Computed values

Compound & System & Theory & Remark & Step-step repulsion coefficient A (in an energy per length of A/w² for terraces of width w) [meV Å] \\
\hline
cobalt disilicide & {100}-microfaceted close-packed step (A step) on the (111) surface, CaF2-type, no reconstruction, step one layer high & r2SCAN+rVV10 on rescaled PBEsol geometries & not checked against measurements; not resolved from the numerical error & 677 \\